ωB97M-V/SMD//B3LYP-D4 run on aqueous cleavage of the Si-O bond of SiF3-OB(OH)3⁻ (a cluster model of borosilicate glass) by HF with H3O⁺, 3 more waters included explicitly, 1 mol dm⁻³ etchant with its components already associated, proceeds associatively (remark: this method missed its lab check) finished: Gibbs free energy barrier at 25 °C (largest rise from the reactants or any preceding minimum) = 25.6 kJ/mol, lg(k/s⁻¹) per bond from Eyring theory at 25 °C and c(preassociated etchant) = 1 mol/L = 8.3
LC-ωPBE-D3(BJ)/SMD//B3LYP-D4 run on aqueous SiH(GeH3)(OH)-GeH3 + F⁻ reaction (Si–Ge cleavage, SiGe cluster model), 3 additional explicit water molecules, 1 M etchant, associative mechanism (remark: this method missed its lab check; ωB97M-V's barriers for Ge and SiGe are far above those from measured etch rates) finished: Gibbs free energy barrier at 25 °C (largest rise from the reactants or any preceding minimum) = 61.2 kJ/mol, log10 of the pseudo-first-order Eyring rate constant per bond in s⁻¹ at 25 °C and 1 mol/L etchant = 2.1
LC-ωPBE-D3(BJ)/SMD//B3LYP-D4 run on splitting of the Si–N linkage of Si(OSiH3)3-NHSiH3 (a molecular model of silicon oxynitride) by a molecule of H3PO4 in aqueous media, 3 additional explicit water molecules, 1 M etchant, associative mechanism (remark: this method missed its lab check; ωB97M-V's Si-N barriers are far below those from measured etch rates) finished: Gibbs free energy barrier at 25 °C (largest rise from the reactants or any preceding minimum) = 52.5 kJ/mol, log10 of the pseudo-first-order Eyring rate constant per bond in s⁻¹ at 25 °C and 1 mol/L etchant = 3.6
ωB97M-V/C-PCM//B3LYP-D4 run on H2SO4-assisted Si-O hydrolysis step in aqueous etching of SiO2 (modeled by the Si(OSiH3)2F-OSiH3 cluster), associative mechanism, not the lowest pathway located, 3 additional explicit waters, preformed etchant complex at 1 mol/L (remark: this method missed its lab check) finished: Gibbs free energy barrier at 25 °C (largest rise from the reactants or any preceding minimum) = 76.9 kJ/mol
r2SCAN-D4/SMD//B3LYP-D4 run on H3PO4-assisted hydrolysis of the Ge–Ge bond in the germanium cluster model Ge(GeH3)(OH)2-GeH3 in aqueous solution, 3 more waters included explicitly, 1 mol dm⁻³ etchant, proceeds directly with no adduct (remark: this method missed its lab check; ωB97M-V's barriers for Ge and SiGe are far above those from measured etch rates) finished: Gibbs free energy barrier at 25 °C (largest rise from the reactants or any preceding minimum) = 124.6 kJ/mol, log10 of the pseudo-first-order Eyring rate constant per bond in s⁻¹ at 25 °C and 1 mol/L etchant = -9.0
ωB97M-V/C-PCM//B3LYP-D4 run on splitting of the germanium model compound GeH(GeH3)F-GeH3 at the Ge-Ge bond by the HF2⁻ anion in water, 3 additional explicit water molecules, 1 M etchant, associative mechanism (remark: this method missed its lab check; ωB97M-V's barriers for Ge and SiGe are far above those from measured etch rates) finished: Gibbs free energy barrier at 25 °C (largest rise from the reactants or any preceding minimum) = 149.5 kJ/mol, log10 of the pseudo-first-order Eyring rate constant per bond in s⁻¹ at 25 °C and 1 mol/L etchant = -13.4
ωB97M-V/SMD//B3LYP-D4 run on the aqueous cleavage of the Si-O bond of Si(OH)2F-OSiH3 (a cluster model of SiO2) by HCl, 3 further explicit waters, etchant at 1 mol/L, its parts already together, direct path with no adduct (remark: this method missed its lab check) finished: Gibbs free energy barrier at 25 °C (largest rise from the reactants or any preceding minimum) = 84.8 kJ/mol, lg(k/s⁻¹) per bond from Eyring theory at 25 °C and c(preassociated etchant) = 1 mol/L = -2.1
r2SCAN-D4/SMD//B3LYP-D4 run on aqueous-phase Si–C scission by F⁻ in the Si(OH)F2-CH2SiH3 cluster model of SiC or SiCO, 3 additional explicit water molecules, 1 M etchant, associative mechanism (remark: this method missed its lab check) finished: Gibbs free energy barrier at 25 °C (largest rise from the reactants or any preceding minimum) = 121.2 kJ/mol, log10 of the pseudo-first-order Eyring rate constant per bond in s⁻¹ at 25 °C and 1 mol/L etchant = -8.4